Relaxed structures from a DFT study of Cu on Zn's site at the Zn core of the 30° Shockley partial in ZnSe (F-43m)

They can include metastable forms and reference structures, such as a clean host or a free molecule. Learned potentials proposed many of the starting structures, and made any amorphous part.

The defect in the dipole's cell (CuSe288Zn287, charge -1), relaxed in r2SCAN:
576
Lattice="21.4935 -19.6491 0.9503 20.2659 19.6491 -1.1305 0 0 16.0278" pbc="T T T"
Se 11.008 9.374 -0.534
Zn 27.239 10.26 -0.525
Se 27.237 12.689 -0.487
Se 15.692 6.111 -0.376
Zn 24.96 6.97 -0.408
Se 17.988 9.384 -0.377
Se 24.938 9.413 -0.433
Zn 13.33 10.18 -0.436
Zn 20.304 10.207 -0.375
Se 13.355 12.656 -0.432
Se 20.313 12.663 -0.355
Zn 15.683 13.461 -0.363
Zn 22.631 13.5 -0.388
Se 22.666 6.128 -0.348
Zn 18.005 6.923 -0.342
Se 22.664 15.948 -0.32
Zn 18.071 16.758 -0.272
Se 20.444 2.853 -0.24
Zn 22.739 3.675 -0.249
Zn 20.625 0.405 -0.069
Se 25.256 -0.419 -0.047
Zn 13.697 0.389 -0.031
Zn 27.517 0.448 -0.018
Se 16.167 -3.692 0.147
Se 23.124 -3.679 0.1
Zn 18.455 -2.864 0.088
Zn 25.438 -2.87 0.138
Se 30.206 -3.633 0.237
Se 13.92 -6.969 0.329
Se 27.866 -6.948 0.254
Zn 30.187 -6.125 0.329
Zn 11.547 -2.866 0.287
Zn 9.291 -6.148 0.539
Se 9.273 -3.731 0.612
Zn 32.55 -2.909 0.573
Se 37.228 -3.722 0.66
Zn 4.724 -2.851 0.746
Se 32.778 -0.418 0.843
Se 39.685 -0.428 0.803
Se 4.803 -0.401 0.853
Zn 37.406 0.412 0.854
Zn 9.392 0.279 1.049
Zn 2.538 0.429 0.95
Se 37.579 2.861 1.054
Zn 5.122 3.677 1.192
Zn 33.063 3.786 1.198
Se 33.066 6.206 1.267
Zn 30.72 0.643 1.376
Se 9.818 2.761 1.366
Zn 7.519 6.898 1.4
Se 30.752 3.021 1.45
Se 12.166 6.043 1.538
Zn 28.406 7.029 1.457
Se 28.407 9.456 1.464
Zn 26.086 13.512 1.531
Zn 12.175 3.534 1.592
Se 26.131 6.156 1.585
Zn 14.481 6.882 1.615
Se 14.493 9.36 1.574
Se 21.467 9.394 1.625
Zn 16.813 10.181 1.624
Zn 23.775 10.228 1.579
Se 16.838 12.647 1.64
Se 23.773 12.672 1.606
Se 16.959 2.849 1.728
Zn 26.19 3.708 1.717
Se 19.189 6.12 1.667
Zn 21.496 6.941 1.655
Zn 19.161 13.475 1.654
Se 19.208 15.933 1.723
Zn 21.537 16.777 1.698
Se 23.911 2.846 1.751
Zn 19.26 3.664 1.752
Se 21.803 -0.415 1.944
Zn 17.153 0.398 1.92
Se 14.883 -0.426 1.974
Se 28.711 -0.383 1.989
Zn 24.11 0.391 1.989
Se 24.25 -16.766 2.104
Zn 19.636 -15.946 2.13
Se 19.634 -3.681 2.099
Zn 14.977 -2.869 2.139
Zn 21.937 -2.863 2.095
Se 19.701 -13.494 2.205
Se 26.66 -13.503 2.224
Zn 22.026 -12.67 2.188
Se 22.043 -10.214 2.21
Zn 17.414 -9.389 2.247
Zn 24.366 -9.402 2.228
Se 17.386 -6.948 2.228
Se 24.359 -6.942 2.194
Zn 19.692 -6.128 2.181
Zn 26.678 -6.128 2.24
Se 26.644 -3.666 2.156
Zn 28.956 -2.829 2.179
Zn 15.118 -12.646 2.289
Se 29.019 -10.262 2.318
Se 15.105 -10.213 2.326
Zn 12.75 -6.136 2.333
Se 12.706 -3.717 2.285
Zn 31.338 -9.442 2.404
Se 31.352 -6.956 2.353
Zn 10.458 -9.388 2.478
Se 10.447 -6.965 2.526
Zn 33.683 -6.177 2.515
Se 33.728 -3.698 2.582
Zn 8.134 -2.824 2.626
Se 5.828 -3.708 2.732
Zn 36.077 -2.904 2.666
Se 36.227 -0.436 2.841
Zn 40.853 0.417 2.816
Se 1.374 -0.413 2.945
Zn 6.015 0.369 2.864
Zn 33.975 0.457 2.879
Se 8.224 -0.464 2.977
Zn 36.467 3.712 3.07
Se 6.263 2.842 3.195
Se 34.148 2.886 3.179
Zn 31.906 7.024 3.287
Zn 8.665 3.504 3.383
Se 8.672 6.033 3.407
Se 29.593 6.242 3.44
Zn 29.503 3.825 3.461
Zn 10.989 6.874 3.518
Se 11.004 9.365 3.469
Zn 27.24 10.26 3.482
Se 27.237 12.689 3.52
Se 13.436 2.799 3.635
Se 15.689 6.104 3.628
Zn 24.965 6.971 3.593
Se 17.988 9.381 3.629
Se 24.938 9.415 3.575
Zn 13.326 10.177 3.568
Zn 20.303 10.206 3.63
Se 13.352 12.654 3.572
Zn 15.681 13.46 3.642
Zn 22.631 13.498 3.619
Se 27.345 2.829 3.668
Zn 15.731 3.636 3.705
Zn 22.743 3.674 3.742
Se 22.669 6.129 3.658
Zn 18.003 6.919 3.662
Se 20.314 12.662 3.652
Se 22.665 15.947 3.69
Zn 18.069 16.758 3.734
Se 20.446 2.853 3.767
Se 11.444 -0.51 3.859
Se 18.33 -0.417 3.941
Zn 20.619 0.401 3.928
Se 25.336 -0.391 3.955
Zn 13.654 0.323 3.981
Cu 27.597 0.443 3.995
Se 20.767 -16.777 4.125
Zn 23.104 -15.948 4.11
Se 23.128 -3.681 4.104
Zn 18.45 -2.864 4.092
Zn 25.429 -2.812 4.129
Se 23.171 -13.489 4.188
Zn 18.563 -12.666 4.217
Zn 25.506 -12.681 4.221
Se 18.568 -10.218 4.245
Se 25.529 -10.215 4.236
Zn 20.884 -9.397 4.214
Se 20.865 -6.947 4.187
Zn 16.214 -6.125 4.232
Zn 23.179 -6.13 4.188
Se 16.158 -3.686 4.151
Se 30.193 -3.62 4.238
Se 16.246 -13.494 4.28
Zn 13.942 -9.39 4.338
Zn 27.86 -9.416 4.303
Se 13.917 -6.961 4.331
Se 27.864 -6.94 4.257
Zn 30.183 -6.109 4.333
Zn 11.565 -2.844 4.326
Se 11.629 -10.199 4.464
Zn 9.287 -6.132 4.55
Se 9.272 -3.723 4.61
Zn 32.531 -2.9 4.579
Se 37.227 -3.723 4.664
Zn 4.724 -2.852 4.756
Se 32.73 -0.405 4.844
Se 39.683 -0.429 4.808
Se 4.803 -0.402 4.876
Zn 37.402 0.412 4.858
Zn 2.538 0.427 4.962
Se 37.579 2.861 5.061
Zn 5.11 3.681 5.184
Zn 33.061 3.786 5.201
Se 33.064 6.207 5.273
Zn 30.666 0.67 5.379
Se 9.899 2.768 5.439
Se 30.741 3.038 5.439
Zn 7.513 6.912 5.375
Se 12.185 6.087 5.543
Zn 28.407 7.027 5.454
Se 28.407 9.454 5.473
Zn 26.093 13.517 5.537
Zn 12.208 3.604 5.59
Zn 26.189 3.703 5.613
Se 26.131 6.156 5.592
Zn 14.502 6.901 5.619
Se 14.5 9.374 5.58
Se 21.469 9.396 5.632
Zn 16.819 10.187 5.629
Zn 23.777 10.231 5.586
Se 16.839 12.652 5.645
Se 23.779 12.677 5.613
Se 16.954 2.85 5.731
Se 19.188 6.121 5.673
Zn 21.495 6.942 5.658
Zn 19.162 13.476 5.66
Se 19.207 15.934 5.729
Zn 21.534 16.778 5.704
Zn 10.276 0.279 5.768
Se 23.911 2.853 5.753
Zn 19.256 3.664 5.753
Se 21.796 -0.416 5.946
Zn 17.154 0.4 5.931
Zn 24.097 0.393 5.878
Se 14.885 -0.43 5.991
Se 28.703 -0.432 5.99
Se 24.244 -16.766 6.111
Zn 19.637 -15.947 6.137
Se 19.632 -3.682 6.103
Zn 21.936 -2.864 6.086
Se 19.701 -13.495 6.213
Se 26.656 -13.5 6.225
Zn 22.026 -12.672 6.196
Se 22.043 -10.216 6.218
Zn 24.366 -9.404 6.235
Se 17.386 -6.948 6.232
Se 24.357 -6.945 6.2
Zn 19.692 -6.129 6.185
Zn 26.676 -6.133 6.245
Se 26.643 -3.673 6.15
Zn 14.986 -2.869 6.157
Zn 28.969 -2.867 6.215
Zn 15.116 -12.645 6.295
Se 29.017 -10.254 6.315
Se 15.103 -10.212 6.331
Zn 17.413 -9.39 6.253
Zn 12.753 -6.151 6.348
Se 12.718 -3.731 6.303
Zn 31.34 -9.444 6.407
Se 31.351 -6.957 6.355
Zn 10.458 -9.392 6.484
Se 10.447 -6.97 6.53
Zn 33.683 -6.178 6.519
Se 33.727 -3.697 6.58
Zn 8.165 -2.856 6.645
Se 5.843 -3.697 6.74
Zn 36.077 -2.903 6.669
Se 36.216 -0.435 6.844
Zn 40.848 0.418 6.822
Se 8.214 -0.437 6.905
Zn 5.982 0.443 6.872
Zn 33.959 0.453 6.863
Se 1.367 -0.413 6.952
Zn 36.464 3.711 7.075
Se 6.275 2.885 7.192
Se 34.143 2.881 7.182
Zn 31.902 7.02 7.293
Zn 8.674 3.622 7.37
Se 8.666 6.103 7.401
Se 29.586 6.231 7.448
Zn 29.544 3.816 7.457
Zn 11.001 6.885 7.532
Se 11.008 9.374 7.478
Zn 27.239 10.259 7.489
Se 27.237 12.689 7.528
Se 13.447 2.829 7.641
Se 15.692 6.111 7.637
Zn 24.962 6.97 7.594
Se 17.989 9.384 7.637
Se 24.938 9.413 7.583
Zn 13.329 10.181 7.576
Zn 20.304 10.207 7.637
Se 13.354 12.657 7.577
Zn 15.683 13.461 7.649
Zn 22.631 13.499 7.626
Se 27.327 2.885 7.669
Zn 15.751 3.647 7.718
Zn 22.738 3.678 7.737
Se 22.667 6.13 7.665
Zn 18.005 6.923 7.67
Se 20.314 12.662 7.658
Se 22.665 15.948 7.694
Zn 18.07 16.758 7.74
Se 20.444 2.855 7.772
Se 11.453 -0.464 7.939
Se 18.336 -0.418 7.948
Zn 20.621 0.406 7.93
Zn 27.497 0.456 7.915
Se 25.244 -0.422 7.95
Zn 13.697 0.388 7.983
Se 20.767 -16.777 8.133
Zn 23.104 -15.948 8.12
Se 23.124 -3.68 8.109
Zn 18.455 -2.865 8.099
Zn 25.438 -2.873 8.127
Se 23.173 -13.489 8.196
Zn 18.561 -12.666 8.224
Zn 25.511 -12.686 8.23
Se 25.53 -10.22 8.244
Zn 20.882 -9.398 8.221
Se 20.863 -6.946 8.193
Zn 16.216 -6.131 8.239
Zn 23.177 -6.134 8.193
Se 16.166 -3.693 8.161
Se 16.243 -13.495 8.286
Se 18.566 -10.218 8.252
Zn 13.941 -9.398 8.346
Zn 27.863 -9.431 8.313
Se 13.92 -6.97 8.343
Se 27.864 -6.951 8.263
Zn 30.187 -6.135 8.344
Se 30.207 -3.644 8.26
Zn 11.547 -2.865 8.302
Se 11.625 -10.204 8.472
Zn 9.291 -6.147 8.553
Se 9.273 -3.731 8.626
Zn 32.547 -2.92 8.588
Se 37.227 -3.721 8.669
Zn 4.724 -2.851 8.76
Se 39.68 -0.428 8.814
Se 4.804 -0.401 8.867
Se 32.765 -0.424 8.863
Zn 37.399 0.411 8.86
Zn 2.539 0.429 8.963
Zn 9.392 0.278 9.064
Se 37.576 2.86 9.066
Zn 5.122 3.676 9.206
Zn 33.068 3.785 9.205
Se 33.062 6.203 9.279
Zn 30.721 0.656 9.378
Se 9.818 2.761 9.38
Zn 7.519 6.896 9.414
Se 30.745 3.025 9.45
Zn 28.411 7.025 9.465
Se 28.407 9.451 9.48
Zn 26.085 13.511 9.545
Zn 12.175 3.533 9.606
Se 12.166 6.043 9.551
Se 26.131 6.157 9.6
Zn 14.481 6.881 9.628
Se 14.493 9.36 9.587
Se 21.467 9.394 9.639
Zn 16.813 10.18 9.637
Zn 23.775 10.227 9.593
Se 23.773 12.67 9.62
Se 16.959 2.849 9.742
Zn 26.167 3.716 9.665
Se 19.188 6.121 9.68
Zn 21.494 6.942 9.666
Se 16.838 12.647 9.652
Zn 19.161 13.474 9.667
Se 19.208 15.933 9.735
Zn 21.537 16.777 9.711
Se 23.9 2.856 9.762
Zn 19.258 3.665 9.762
Zn 17.153 0.398 9.933
Zn 24.075 0.41 9.932
Se 14.883 -0.427 9.988
Se 21.79 -0.419 9.956
Se 28.705 -0.414 9.975
Se 24.25 -16.766 10.118
Zn 19.634 -15.947 10.143
Se 19.633 -3.682 10.113
Zn 21.936 -2.869 10.098
Se 19.7 -13.495 10.219
Se 26.66 -13.504 10.238
Zn 22.025 -12.672 10.201
Se 22.042 -10.215 10.224
Zn 24.365 -9.405 10.241
Se 17.386 -6.949 10.242
Se 24.357 -6.944 10.206
Zn 19.692 -6.13 10.193
Se 26.641 -3.676 10.163
Zn 14.976 -2.87 10.153
Zn 28.964 -2.892 10.212
Zn 15.116 -12.647 10.302
Se 29.019 -10.264 10.332
Se 15.103 -10.215 10.34
Zn 17.413 -9.391 10.261
Zn 12.75 -6.137 10.347
Zn 26.679 -6.146 10.251
Se 12.706 -3.718 10.299
Zn 31.339 -9.449 10.419
Se 31.355 -6.963 10.368
Zn 10.458 -9.39 10.491
Se 10.446 -6.967 10.541
Zn 33.687 -6.184 10.528
Se 33.734 -3.704 10.593
Zn 8.134 -2.825 10.64
Se 5.828 -3.709 10.747
Zn 36.083 -2.906 10.678
Zn 40.853 0.417 10.826
Se 36.228 -0.437 10.854
Zn 6.015 0.368 10.878
Zn 33.979 0.457 10.885
Se 8.224 -0.465 10.991
Se 1.374 -0.413 10.957
Zn 36.468 3.712 11.082
Se 6.263 2.841 11.209
Se 34.145 2.885 11.19
Zn 31.906 7.019 11.301
Zn 8.665 3.503 11.397
Se 8.672 6.032 11.421
Zn 29.552 3.814 11.476
Se 29.588 6.227 11.457
Zn 10.989 6.871 11.533
Se 11.005 9.362 11.484
Zn 27.239 10.257 11.497
Se 27.237 12.686 11.534
Se 13.435 2.798 11.649
Se 15.689 6.104 11.642
Zn 24.96 6.969 11.609
Se 17.987 9.381 11.643
Se 24.938 9.412 11.59
Zn 13.327 10.173 11.582
Zn 20.302 10.206 11.644
Se 13.355 12.65 11.586
Zn 22.63 13.498 11.633
Se 27.331 2.886 11.686
Zn 15.731 3.636 11.719
Se 22.666 6.13 11.674
Zn 18.001 6.92 11.676
Se 20.313 12.661 11.666
Zn 15.683 13.458 11.656
Se 22.664 15.947 11.703
Zn 18.072 16.757 11.747
Se 20.442 2.853 11.782
Zn 22.733 3.681 11.759
Se 11.444 -0.511 11.873
Zn 20.615 0.404 11.945
Se 18.33 -0.417 11.956
Se 25.249 -0.424 11.964
Zn 13.654 0.323 11.995
Zn 27.497 0.46 11.951
Se 20.767 -16.777 12.137
Zn 23.104 -15.948 12.123
Se 23.124 -3.682 12.119
Zn 18.449 -2.865 12.107
Zn 25.436 -2.88 12.149
Se 23.171 -13.489 12.202
Zn 18.562 -12.666 12.231
Zn 25.506 -12.682 12.235
Zn 20.883 -9.399 12.229
Se 20.864 -6.947 12.201
Zn 16.213 -6.126 12.246
Zn 23.179 -6.137 12.203
Se 16.158 -3.687 12.165
Se 16.244 -13.495 12.294
Se 18.567 -10.219 12.259
Se 25.529 -10.216 12.25
Zn 27.861 -9.421 12.318
Se 13.915 -6.963 12.345
Se 27.865 -6.943 12.272
Se 30.205 -3.632 12.261
Zn 11.564 -2.845 12.34
Zn 13.94 -9.393 12.351
Zn 30.189 -6.131 12.351
Se 11.626 -10.205 12.478
Zn 9.287 -6.134 12.564
Se 9.272 -3.724 12.624
Zn 32.553 -2.917 12.596
Se 37.23 -3.724 12.677
Zn 4.723 -2.852 12.77
Se 39.687 -0.429 12.82
Se 4.803 -0.403 12.89
Se 32.769 -0.421 12.871
Zn 37.409 0.413 12.869
Zn 2.538 0.427 12.975
Se 37.579 2.862 13.073
Zn 5.11 3.681 13.198
Zn 33.073 3.788 13.218
Se 33.063 6.206 13.288
Zn 30.734 0.661 13.419
Zn 7.513 6.91 13.39
Se 9.899 2.767 13.453
Se 30.749 3.028 13.467
Zn 28.411 7.022 13.478
Se 28.407 9.448 13.487
Zn 12.208 3.604 13.604
Se 12.185 6.086 13.558
Se 26.131 6.153 13.609
Zn 14.502 6.9 13.633
Se 14.5 9.373 13.595
Se 21.467 9.395 13.646
Zn 16.819 10.187 13.644
Zn 23.776 10.231 13.6
Se 23.778 12.676 13.627
Zn 26.092 13.517 13.55
Se 16.953 2.85 13.746
Zn 26.171 3.712 13.699
Se 19.186 6.121 13.687
Zn 21.492 6.942 13.677
Se 16.839 12.651 13.66
Zn 19.162 13.476 13.674
Se 19.207 15.934 13.743
Zn 21.534 16.778 13.718
Zn 10.276 0.278 13.782
Se 23.902 2.854 13.772
Zn 19.254 3.665 13.772
Zn 17.154 0.4 13.948
Se 14.886 -0.43 14.006
Se 21.794 -0.419 13.963
Se 28.707 -0.407 13.978
Zn 24.081 0.409 13.962
Se 24.243 -16.766 14.125
Se 19.633 -3.682 14.118
Zn 21.936 -2.868 14.112
Zn 19.638 -15.946 14.15
Se 19.701 -13.495 14.227
Se 26.656 -13.5 14.239
Zn 22.027 -12.671 14.21
Se 22.043 -10.215 14.232
Se 17.385 -6.948 14.247
Se 24.358 -6.943 14.216
Zn 19.692 -6.129 14.201
Se 26.643 -3.674 14.176
Zn 14.985 -2.87 14.172
Zn 28.967 -2.887 14.223
Zn 15.117 -12.645 14.309
Se 29.018 -10.255 14.331
Se 15.102 -10.212 14.345
Zn 17.413 -9.39 14.267
Zn 24.367 -9.405 14.25
Zn 26.68 -6.145 14.265
Se 12.717 -3.732 14.317
Zn 31.341 -9.449 14.423
Se 31.355 -6.961 14.373
Zn 12.753 -6.152 14.362
Zn 10.458 -9.395 14.499
Se 10.446 -6.972 14.544
Zn 33.688 -6.184 14.535
Se 33.736 -3.704 14.6
Zn 8.165 -2.857 14.659
Zn 36.085 -2.906 14.685
Se 5.843 -3.698 14.754
Zn 40.849 0.418 14.836
Se 8.213 -0.437 14.919
Se 36.237 -0.438 14.859
Zn 5.981 0.443 14.886
Zn 33.99 0.458 14.896
Se 1.368 -0.412 14.966
Zn 36.47 3.713 15.09
Se 6.274 2.885 15.206
Se 34.149 2.886 15.199
Zn 31.903 7.019 15.312
Zn 8.674 3.622 15.384
Se 8.666 6.103 15.415
Zn 29.548 3.812 15.502
Se 29.588 6.227 15.467
Zn 11.001 6.885 15.547
Se 13.446 2.829 15.655
Se 27.332 2.879 15.704
Zn 15.751 3.647 15.733
Se 11.453 -0.465 15.952
Se 18.339 -0.417 15.963
Se 20.767 -16.777 16.146
Zn 23.104 -15.947 16.134
Se 23.174 -13.489 16.21
Zn 18.562 -12.665 16.238
Zn 25.511 -12.685 16.244
Zn 20.883 -9.397 16.236
Se 20.864 -6.945 16.208
Zn 23.178 -6.133 16.212
Se 16.245 -13.493 16.3
Se 18.567 -10.217 16.266
Se 25.531 -10.218 16.259
Zn 27.864 -9.428 16.329
Zn 16.216 -6.131 16.254
Zn 13.941 -9.398 16.361
Se 11.625 -10.204 16.486
